DFT results

Crystal; System; Theory; Vacuum work function [eV]
Cu2Al; (10-10) slab, approximately 11 Å thick, {211} in cubic notation, with indium replacing the outermost aluminum; HSE; 4.30